Calculations on a neutral O vacancy (next to 4 Mg and 2 Zn) in Mg5Zn2O7 [C2/m, #12] (42-atom simulation cell) with GGA-PBE yield an average outward movement of the atoms coordinating the defect site of -0.047 angstrom and a largest displacement of a host atom of 0.348 angstrom.
Calculations on a neutral Te vacancy (site 2 of 3) in ordered Hg0.5Zn0.5S0.25Te0.75 [Pm, #6] (32-atom simulation cell) with GGA-PBEsol yield an average outward movement of the atoms coordinating the defect site of -0.481 angstrom and a largest displacement of a host atom of 0.887 angstrom.
With GGA-PBE, we obtain for neutral antisite Zn on the Mg sublattice in ordered Mg0.5Zn0.5O [Pmn2_1, #31] (32-atom simulation cell) an average outward movement of the atoms coordinating the defect site of 0.016 angstrom and a largest displacement of a host atom of 0.030 angstrom.
With GGA-PBE, we obtain for neutral antisite Ga on the Ti sublattice (site 1 of 2) in Ti6GaPb [P-6m2, #187] (24-atom simulation cell) an average outward movement of the atoms coordinating the defect site of -0.013 angstrom and a largest displacement of a host atom of 0.141 angstrom.
Calculations on a neutral O vacancy in K2Sn2O3 [I2_13, #199] (28-atom simulation cell) with GGA-PBEsol yield an average outward movement of the atoms coordinating the defect site of -0.284 angstrom and a largest displacement of a host atom of 0.289 angstrom.
Calculations on a neutral Sn vacancy in SnSi2O6 [C2, #5] (36-atom simulation cell) with GGA-PBEsol yield an average outward movement of the atoms coordinating the defect site of 0.032 angstrom and a largest displacement of a host atom of 0.262 angstrom.
With GGA-PBE, we obtain for neutral antisite Na on the Li sublattice in ordered Na0.5Li0.5NbO3 [R3, #146] (40-atom simulation cell) an average outward movement of the atoms coordinating the defect site of 0.075 angstrom and a largest displacement of a host atom of 0.123 angstrom.
With GGA-PBEsol, we obtain for a neutral Ge vacancy (site 2 of 2) in Si3CGe2 [P3m1, #156] (24-atom simulation cell) an average outward movement of the atoms coordinating the defect site of -0.511 angstrom and a largest displacement of a host atom of 0.576 angstrom.